DFT results

bare α-Al2O3(0001), surface Al atom (bonded to 3 O, and to F of the adsorbate; 0.2 Å above the adsorbate-free surface's top heavy atom) beside intact adsorbed CF4, coverage 0.73 per nm²; HSE06 ΔSCF on r²SCAN+rVV10 geometries (remark: its lab check passed, but had no case like this); Al 2p3/2 core-level shift with respect to the substrate line 0.48 eV